DFT results

unsupported 6-cation-layer Hf₀.₅Zr₀.₅O₂ (110) slab cleaved from the tetragonal P42/nmc phase, indexed on a 3.6 × 3.6 × 5.2 Å cell, Hf and Zr in alternate planes, with 1 HF taken up on each face per 26 Å² cell by LDA on r²SCAN+rVV10 geometries (remark: not checked against measurements; it may have no barrier to the lower form; sensitive to the arrangement of H; only metastable) => magnitude of the difference between its faces' vacuum levels 0.01 eV
a free-standing (100) film of 6 cation layers cut from monoclinic (P21/c) ZrO2, with 2 NH3 taken up on each face per 28 Å² cell by LDA on r²SCAN+rVV10 geometries (remark: not checked against measurements; sensitive to the arrangement of H) => magnitude of the difference between its faces' vacuum levels 0.00 eV
freestanding (101̄0)-oriented α-Al₂O₃ (corundum structure, R3̄c) film 12 cation layers thick, indexed on a 4.8 × 4.8 × 13.0 Å cell, with 3 NH3 taken up on each face per 62 Å² cell by r²SCAN+rVV10 (remark: not checked against measurements; sensitive to the arrangement of H) => magnitude of the difference between its faces' vacuum levels 0.00 eV
vacuum-separated HfO₂ (100) slab containing 6 cation planes and constructed from the nonpolar orthorhombic structure (space group Pbcn), indexed on a 4.9 × 5.7 × 5.2 Å cell, with 1 HF taken up on each face per 30 Å² cell by PBEsol on r²SCAN+rVV10 geometries (remark: not checked against measurements; sensitive to the arrangement of H) => magnitude of the difference between its faces' vacuum levels 0.01 eV
a free-standing (100) film of 6 cation layers cut from brookite (Pbca) TiO2, indexed on a 9.2 × 5.4 × 5.1 Å cell, with 1 HF taken up on each face per 28 Å² cell by r²SCAN+rVV10 (remark: not checked against measurements; sensitive to the arrangement of H) => magnitude of the difference between its faces' vacuum levels 0.00 eV, change in ionisation energy from the bare film (from the bulk band edge, mean of both faces) 0.17 eV
freestanding (011̄2)-oriented α-Ga₂O₃ (corundum structure, R3̄c) film 8 cation layers thick, indexed on a 5.0 × 5.0 × 13.4 Å cell, with 3 H2O taken up on each face per 27 Å² cell by LDA on r²SCAN+rVV10 geometries (remark: not checked against measurements; some molecules are loosely bound and turn easily; sensitive to the arrangement of H) => magnitude of the difference between its faces' vacuum levels 0.01 eV
unsupported ultrathin film of rutile-phase SnO₂ (P42/mnm) consisting of 6 cation planes parallel to (101), with 1 HCl taken up on each face per 27 Å² cell by LDA on r²SCAN+rVV10 geometries (remark: not checked against measurements; sensitive to the arrangement of H) => magnitude of the difference between its faces' vacuum levels 0.00 eV